Simulation summary

Calculations on Zn₄Hf₃SnO₁₂ [P1̄] with MACE-MPA-0 (machine-learned potential) (remark: doubtful: the cell and its end members may not have kept one structure) yield an E_mix (ref. ZnHfO₃ and ZnSnO₃, both Pnma) of 1.304 meV/atom.

Calculations on Zn₄HfSn₃O₁₂ [P1̄] with r²SCAN (remark: doubtful: the cell and its end members may not have kept one structure) yield an E_mix (ref. ZnHfO₃ and ZnSnO₃, both Pnma) of -0.106 meV/atom.